Computed values

bare Ge(100) in the p(2×2) buckled-dimer reconstruction, surface Ge atom (bonded to 3 Ge, and to Co of the adsorbate; 0.5 Å below the adsorbate-free surface's top heavy atom) beside intact adsorbed CoCp(CO)2, coverage 0.78 per nm² by r2SCAN+rVV10 -> length of the shortest germanium–germanium bond 2.50 Å, largest bonded Ge–Ge distance 2.59 Å, Ge–Co bond length to the adsorbate 2.60 Å